compound & space group & system & method & volume [Å³/atom] \\
\hline
SnGe & Pmma & -1.6% uniaxial strain along [100] & PET-OMAD-S (machine-learned potential) & 28.4 \\
ordered Sn0.5Si0.5O2 & Pmn21 & (001) in-plane biaxial strain of +1% & vdW-DF-C09 & 10.2 \\